First-principles data

Crystal & Space group & Functional & Other spins edge below the valence band top [eV] & Other spins edge above the conduction band bottom [eV] \\
\hline
triclinic C₁₀H₃₂CuN₂O₁₄P₄ & P1̄ & r²SCAN+rVV10 & 0.10 & 3.45 \\
trigonal BaCuO₂ (barium copper oxide) & P3₁21 & r²SCAN+U & 0.12 & 1.95 \\
Cs2PuO2Cl4 & C2/m & r²SCAN+U & 0.23 & 0.32 \\
ZnNi7Fe16O32 & P1 & r²SCAN+U & 0.59 & 0.64 \\
RaU(PO4)2 & C2/c & r²SCAN+U & 1.62 & 1.03 \\
NpMoO4(OH)2 & P-1 & r²SCAN+U & 1.07 & 0.65 \\
monoclinic BaV₁₀O₁₇ (barium vanadium oxide) & C2/c & r²SCAN+U & 0.06 & 0.48 \\
Ba6PuO8 & Fm-3m & r²SCAN+U & 1.11 & 0.43 \\